Computed values

- orthorhombic La5Ag2Ga2 (space group Cmce): r2SCAN plasma frequency ω_p 2.25 eV, Fermi-surface rms average of v_F 2.20 ×10⁵ m/s, bulk resistivity × electron mean free path 23.1 ×10⁻¹⁶ Ω m², minimum plasma energy ħω_p 1.83 eV, maximum plasma frequency 2.53 eV, figure of merit ρλ along the optimal transport axis 18.8 ×10⁻¹⁶ Ω m²
- monoclinic C3H8ClNO2 (space group P21/c): r2SCAN+rVV10 electron m* at 4° relative to the a–b plane normal 2.8 m0, electron m* (∥ b) 6.7 m0, effective electron mass at 4° to the a direction 8.7 m0
- monoclinic Sr2CaWO6 (space group C2/m): r2SCAN W–O nearest-neighbor distance 1.92 Å, Ca–O nearest-neighbor distance 2.28 Å, Sr–O nearest-neighbor distance 2.50 Å
- Ra2CaReO6 (space group Fm-3m): r2SCAN R(450 nm) 17 %, R(550 nm) 14 %, R(633 nm) 12 %, R(650 nm) 12 %
- Y2AuAl (space group Amm2): r2SCAN real part ε_1 of the complex permittivity for 633 nm light -5.7, imaginary part of the dielectric function at 633 nm 14
- LaRh2Ga (space group R-3m): r2SCAN plasma frequency ω_p 4.01 eV, Fermi-surface rms average of v_F 5.29 ×10⁵ m/s, bulk resistivity × electron mean free path 16.8 ×10⁻¹⁶ Ω m², minimum plasma energy ħω_p 3.71 eV, maximum plasma frequency 4.15 eV, figure of merit ρλ along the optimal transport axis 16.1 ×10⁻¹⁶ Ω m²
- monoclinic TiNb (space group P21/m): r2SCAN mean Bader charge on titanium atoms 0.71 e, mean Bader charge on niobium atoms -0.71 e
- tetragonal Ca5Ni2Sb (space group I4/mcm): r2SCAN main component V_zz of the EFG tensor at Ni -2.51 ×10²¹ V/m², η of the EFG at Ni 0.95, unsigned quadrupole coupling constant (QCC) of Ni 9.84 MHz, highest Ni NQR frequency 5.61 MHz, main component V_zz of the EFG tensor at Sb 4.66 ×10²¹ V/m², η of the EFG at Sb 0.00
- tetragonal LaMg11 (space group I41/amd): r2SCAN width of the photon-energy range with hyperbolic dispersion 0.00 eV, avg. Im ε_inter for λ from 800 to 2500 nm 72
- hexagonal Nd12Re5C15 (space group P-62m): r2SCAN G-modulus 64.8 GPa, modulus of elasticity 165 GPa, Poisson's ratio σ 0.27, ρ_calc 8.41 g/cm³, bulk modulus of elasticity 121 GPa, Ranganathan–Ostoja-Starzewski anisotropy index 0.65
- tetragonal Mn2CoRu (space group P4/mmm): r2SCAN unscreened free-electron (Drude) plasma energy 4.34 eV, lowest bare plasma energy over all polarisations 3.85 eV, position of the lowest plasmon resonance 9.70 eV, solar-weighted absorptance of an optically thick sample 39 %, visible transmittance T_vis at a film thickness of 10 nm 18 %, width of the photon-energy range with hyperbolic dispersion 0.00 eV
- rhombohedral Sr3La3ScTe8 (space group R-3m): r2SCAN+rVV10 avg. Bader vol. (Sr) 20.4 Å^3, avg. Bader vol. (La) 24.4 Å^3, avg. Bader vol. (Sc) 12.8 Å^3, avg. Bader vol. (Te) 49.2 Å^3